Computed values

1. PdNiGe (P2_1/m, monoclinic): MACE-MPA-0 (machine-learned potential) atomic volume 14.0 Å3/atom
2. Ti4CO5 (C2/m): MACE-MPA-0 (machine-learned potential) atomic volume 11.0 Å3/atom
3. SrPbCrReO6 (F-43m, cubic): DFT-PBEsol (remark: doubtful) atomic volume 11.8 Å3/atom
4. Rh2Co3Ni (P3m1): SevenNet-0 (machine-learned potential) atomic volume 12.2 Å3/atom